K2NiF4-type Sr₂RuO₄, under biaxial strain of +1.6% in the (001) plane
functional: vdW-DF-C09
total magnetic moment per atom: 0.00 Bohr magnetons per atom